First-principles data

- Sc3ZrTi2Co6 in Cmmm: r²SCAN (remark: doubtful) mean Zr–neighbor distance (8 nearest neighbors) 2.654 angstrom
- GaAsSiTe in P3m1, on the lattice of GaAsSiSe: PBEsol0 computed minimum direct band gap 2.178 eV
- Zr3Pt4P4 in I-42m: PBEsol direction-averaged hole mass mh (harmonic mean) 0.286 m₀, Voigt–Reuss–Hill shear modulus 39.43 GPa, polycrystalline Young's modulus (Hill) 107.6 GPa, c11 169.2 GPa, c12 117.6 GPa
- Si2GeSn in P3m1, -1% biaxial strain in the (10-10) plane: PBEsol average volume per atom 23.6 Å³ per atom
- Cu1 Mo2 Ru1 in Fm-3m: LDA formation energy 0.43 eV per atom
- ordered Al2Se1.5S1.5 in Cm, ε_[001] = -1%, uniaxial: evGW0@PBEsol computed minimum direct band gap 2.622 eV
- CaCd3Zn in I4mm: SevenNet-0 (machine-learned potential) lowest zone-centre optic mode frequency (negative when imaginary) 49.52 cm^-1
- In1 Rh1 Zn2 in I-4m2: PBEsol electron-phonon resistivity at 300 K 23.7 μΩ·cm
- Al1 C2 Nb4 Si1 in P-6m2: HSE06 (remark: doubtful: it includes the strain energy of another functional's geometry) formation energy -0.68 eV per atom
- In1 Li1 S1 Se1 in I2_12_12_1: r²SCAN average volume per atom 24.5 Å³ per atom
- Ca3Zn3BiSb2H3 in R3: r2SCAN+SOC computed energy gap 0.88 eV
- Ca1 Cu2 Se4 Si1 in I-42m: PBEsol c13 53.21 GPa, c33 49.17 GPa, c44 10.08 GPa, Voigt-Reuss-Hill Poisson ratio ν_VRH 0.420, longitudinal sound velocity vl (polycrystalline) 3.827 km s⁻¹, transverse sound velocity vt of the polycrystalline aggregate 1.422 km s⁻¹
- Ga1 Se1 Zr1 in P4/nmm: r²SCAN lowest zone-centre optic mode frequency (negative when imaginary) 91.96 cm^-1
- Be2 Zn1 in Fd-3m: HISS+SOC DOS near EF (about ±0.2 eV) 0.095 states/eV per atom
- Mg2Zn2STe2Se in Pm: PBEsol (remark: without LO-TO splitting) top zone-centre optical mode 318 cm^-1
- YRhInAl4 in P4/mmm: r²SCAN e-ph resistivity at 300 K (I ∥ ab) 9.976 μΩ·cm, phonon contribution to the c-axis resistivity at 300 K 23.32 μΩ·cm, EPC constant λ 0.235, mean free path of electrons at 300 K 15.74 nm